First-principles data

With DFT (LDA), we obtain for monoclinic SnTiSe$_{2}$S$_{2}$ (Cm, no. 8) (m/n superlattice, m = 1, n = 1) an electronic density of states near the Fermi level (within about 0.4 eV) of 0.321 states/eV per atom. Calculations on monoclinic MoReVNbB$_{4}$ (Cm, no. 8) (m/n superlattice, m = 1, n = 1) with PET-OMAD-S (machine-learned potential) yield a θ$_{D}$ from elastic constants of 646.2 K. With DFT-r2SCAN, we obtain for GdYIn2Al4 (P4/mmm) (2 + 2 superlattice) a net magnetization of 0.9 μ_B/atom. With DFT-PBEsol, we obtain for monoclinic NiPt$_{2}$Zr$_{3}$ (P2$_{1}$/m, no. 11) a heat of formation of -0.9 eV/atom. Calculations on UCo2Ni2Sn (Imm2) (1 + 1 superlattice) with DFT (LDA) yield a reflectivity at 589 nm of 58.73 %, a 589 nm refractive index of 3.712, an optical constant k at λ = 589 nm of 3.712, a 193 nm refractive index of 1.389 and an optical constant k at λ = 193 nm of 2.351. With DFT-r2SCAN, we obtain for PbSn2S2Se (Cmc21) a hole eff. mass (directional harmonic avg.) of 0.366 m_0. With vdW-DF-cx, we obtain for TiRh2Si (I4/mmm) an electronic density of states near the Fermi level (within about 0.4 eV) of 0.542 states/eV per atom. With DFT-r2SCAN, we obtain for CrMoB (P4/nbm) (2 + 2 superlattice) an electronic density of states near the Fermi level (within about 0.4 eV) of 0.709 states/eV per atom. With DFT (LDA), we obtain for CuAl2-type NiTa$_{2}$ (remark: doubtful: it includes the strain energy of another functional's geometry) a heat of formation of -0.2 eV/atom. With DFT-HSE06, we obtain for rhombohedral ordered Pd$_{3}$Al$_{0.5}$In$_{0.5}$ (R$\bar{3}$m, no. 166) (m/n superlattice, m = 2, n = 2) a heat of formation of -0.7 eV/atom. Calculations on Ge3SSeTe (Imm2) with PET-OMat-S (machine-learned potential) yield a volume of 25 Å^3/atom. With DFT (LDA), we obtain for tetragonal SnZrSi$_{2}$O$_{8}$ (I$\bar{4}$, no. 82) (m/n superlattice, m = 1, n = 1) a volume of 10 Å^3/atom. With PET-OMat-S (machine-learned potential), we obtain for rhombohedral SnCs$_{2}$GeI$_{6}$ (R3m, no. 160) (m/n superlattice, m = 2, n = 2) a volume of 49 Å^3/atom. With HSE06@PBE, we obtain for CaBrCl (Cmmm) (1 + 1 superlattice) a calculated VBM–CBM gap of 6.4 eV. With PET-OMat-S (machine-learned potential), we obtain for LaAg2AlPb (I4mm) (1 + 1 superlattice) a volume of 24 Å^3/atom. Calculations on orthorhombic InAuAgBa$_{2}$ (Pmmm, no. 47) (m/n superlattice, m = 1, n = 1) with PET-MAD-S 1.6 (machine-learned potential) yield an arithmetic mean of the Voigt and Reuss shear moduli of 14.30 GPa, a Hill-averaged Young's modulus of 37.70 GPa, a ν (Hill average) of 0.318, a longitudinal acoustic velocity (polycrystalline average) of 2.697 km s⁻¹, a v$_{t}$ (polycrystal) of 1.394 km s⁻¹ and a θ$_{D}$ from elastic constants of 147.4 K. With PBE0, we obtain for orthorhombic AuKRbP (Ama2, no. 40) a calculated VBM–CBM gap of 2.2 eV. Calculations on LaCoSiP (P4/nmm) with PET-OMat-S (machine-learned potential) yield a volume of 19 Å^3/atom. With r2SCAN+D3(BJ), we obtain for a 2D sheet of GeP (2L, parallel, top-layer P over bottom-layer Ge) a calculated smallest direct gap of 1.924 eV. With PET-OMat-S (machine-learned potential), we obtain for tetragonal RuFeV$_{2}$Ta$_{4}$ (P4/mmm, no. 123) (m/n superlattice, m = 1, n = 1) a bulk elastic modulus of 208 GPa. With M06-SX, we obtain for MgPt2Si2 (Cmcm) an electronic density of states near the Fermi level (within about 0.4 eV) of 0.180 states/eV per atom. With DFT-r2SCAN, we obtain for trigonal In$_{4}$AuAg (P$\bar{3}$m1, no. 164) (m/n superlattice, m = 2, n = 2) a mass per unit volume of 9.171 g cm⁻³, an average nearest-neighbor distance ⟨d$_{NN}$⟩ of 2.859 angstrom, a unit-cell edge length a of 3.505 angstrom, a c-axis lattice parameter of 26.01 angstrom, a mean bond length at the Ag site for 6-fold coordination of 2.888 angstrom and a mean bond length at the Au site for 6-fold coordination of 2.830 angstrom. With DFT-PBEsol, we obtain for rhombohedral Bi$_{2}$Ru$_{3}$Ti$_{2}$ (R3m, no. 160) (remark: doubtful: the gap is so narrow that the bands may be inverted) a hole eff. mass (directional harmonic avg.) of 0.593 m_0. Calculations on rhombohedral Ag$_{2}$AuPt (R$\bar{3}$m, no. 166) (m/n superlattice, m = 1, n = 1) with vdW-DF-C09 yield an electronic density of states near the Fermi level (within about 0.4 eV) of 0.330 states/eV per atom. With PET-OMAD-S+D3(BJ) (machine-learned potential), we obtain for a sheet of BSe (two layers, parallel, Se over Se) an interlayer binding energy of the bilayer of 0.376 J/m^2. Calculations on orthorhombic Au$_{2}$Cu$_{2}$Cd$_{2}$Pd (Pmm2, no. 25) (m/n superlattice, m = 1, n = 1) with DFT-PBEsol yield a volume of 17 Å^3/atom. Calculations on tetragonal Ni$_{4}$FeMnSi$_{2}$ (P4/mmm, no. 123) with DFT-PBEsol yield a net magnetization of 0.8 μ_B/atom. With HSE12s, we obtain for PtIn2 (Fm-3m) a ν (Hill average) of 0.359, a longitudinal acoustic velocity (polycrystalline average) of 3.746 km s⁻¹, a v$_{t}$ (polycrystal) of 1.755 km s⁻¹ and a θ$_{D}$ from elastic constants of 210.5 K. Calculations on a 2D sheet of SiS$_{2}$ (untwisted bilayer, S over a subsurface S site of the other layer) with PET-OMat-S+D3(BJ) (machine-learned potential) yield an interlayer binding energy of the bilayer of 0.312 J/m^2. With DFT-HSE06, we obtain for monoclinic Hg$_{2}$Zn$_{3}$MgS$_{2}$Se$_{4}$ (Cm, no. 8) a volume of 24 Å^3/atom. Calculations on monoclinic BiRh$_{2}$SbS$_{2}$ (P2$_{1}$, no. 4) (m/n superlattice, m = 4, n = 4) with MACE-MPA-0 (machine-learned potential) yield a heat of formation of -0.5 eV/atom. With DFT-PBEsol, we obtain for monoclinic Si$_{2}$Ge$_{2}$N$_{4}$SO (Cm, no. 8) (m/n superlattice, m = 1, n = 1) (remark: doubtful: two programs disagree under PBEsol) a heat of formation of -0.9 eV/atom.